Q: What does DFT-PBEsol give for the band of the bend of OH bonded to three In (the higher in wavenumber of 2 such; one mode per cell) at the reacting site before the step O-H* + MoO2Cl2 → O-MoO2Cl* + HCl on hydroxylated (111) surface of bixbyite In₂O₃ with a bridging OH density of 3.4 nm⁻² (slab model with a cell area of 1.8 nm²) (remark: not checked against measurements; rough, from few k-points)?
A: The total in-plane IR intensity per cell (both components added) is 160 km/mol.